Compound & Symmetry & Theory & Theoretical widest gap in the density of states around EF [eV] & Theoretical energy gap between occupied and unoccupied states [eV] \\
\hline
Al3As2P & P3m1 & HSE06@PBE & 2.060 & 2.060 \\